formula & space group & functional & remark & result \\
\hline
Hf6ON2 & P-31m & r²SCAN & - & minimum Hf–N interatomic distance 2.24 Å; minimum Hf–O interatomic distance 2.28 Å \\
Dy3FeGaSe7 & P63 & r²SCAN & - & max. spin moment in a sphere (excl. 4f moments) 3.36 μB; mean spin splitting ⟨ΔEs⟩ of the filled bands (topmost 1 eV) 0.023 eV; average spin splitting in the lowest 1 eV of unoccupied states 0.010 eV; energy of the lowest competing magnetic order relative to the lowest altermagnetic order -0.1 meV per magnetic atom \\
VMn2NiP2 & Pmc21 & r²SCAN & - & elastic stiffness constant C44 88.7 GPa; elastic stiffness constant C55 103 GPa; elastic stiffness constant C66 112 GPa \\
CsNdNb2O7 & Pmc21 & r²SCAN & - & electron effective mass m* 0.94 m₀ \\
Sr2Mg3In4 & Cmce & r²SCAN & - & optical absorption per unit volume of a small spherical particle in water between 400 and 700 nm 19 μm²/μm³; optical absorption per unit volume of a small spherical particle in water between 700 and 1350 nm 3.8 μm²/μm³ \\
TiNiRh4Zn2 & P4/mmm & r²SCAN & - & unscreened free-carrier plasma energy ħω_p 3.03 eV; lowest of the three principal unscreened plasma energies 2.61 eV; lowest-energy plasmon 13.50 eV; solar absorptance αs (opaque) 39 %; visible transmittance T_vis at a film thickness of 10 nm 14 %; width of the energy range where the principal components of Re ε differ in sign 0.00 eV \\
Sr6Cu2In & Immm & r²SCAN & - & spontaneous magnetization 0.015 T; degree of spin polarisation at the Fermi energy -16 % \\
Pr2CBr & P63/mmc & r²SCAN & metallic, and in good metals electrons carry most of the heat & Pugh's ratio B/G 1.72; longitudinal acoustic velocity 4.36 km/s; shear sound velocity 2.50 km/s; average speed of sound 2.78 km/s; Debye temperature 286 K; minimum lattice thermal conductivity κ_min 0.62 W m-1 K-1 \\
CaCr2F12 & P-1 & r2SCAN+U+rVV10 & - & spontaneous magnetization 0.12 T \\
LaCo5Si3 & Cmcm & r²SCAN & - & formation energy from the elements -0.46 eV per atom \\
Ta3Al & Cmcm & r²SCAN & - & reflectivity for light of wavelength 450 nm 51 %; reflectivity for light of wavelength 550 nm 55 %; reflectivity for light of wavelength 633 nm 57 %; reflectivity for light of wavelength 650 nm 58 % \\
Cs2Ni3S4 & Fmmm & HSE & - & computed bandgap 2.42 eV \\
CsPuSn2Br8 & P-1 & r2SCAN+rVV10 & - & local magnetic moment on Pu 4.80 μB \\
La2PdAu3Zn4 & P-4m2 & r²SCAN & - & reflectivity for light of wavelength 450 nm 57 %; reflectivity for light of wavelength 550 nm 58 %; reflectivity for light of wavelength 633 nm 63 %; reflectivity for light of wavelength 650 nm 65 % \\
CsMgZnCl5 & C2/c & r2SCAN+rVV10 & - & energy separation between the two highest valence bands 0.00 eV \\
FrHgCl2 & I4mm & r2SCAN+rVV10 & - & shortest Hg–Hg bond length 2.70 Å; minimum Hg–Cl interatomic distance 2.73 Å; minimum Fr–Cl interatomic distance 3.55 Å \\